First-principles data

At the r²SCAN level, an iridium interstitial defect (Ir_i) in beta-Si3N4 (charge +3, atom: Ir with 6 N at 2.27 Å and 6 Si at 2.84 Å, part of the defect) shows a Bader charge of Ir (ground state) of 0.90 e.
According to r²SCAN, Ir on B's site in NbB2 in P6/mmm has a Bader charge of Ir of -1.64 e, a magnetic moment of Ir of 0 μB, a relaxation volume of 15.7 Å³ and a shortest Ir-B distance of 1.99 Å.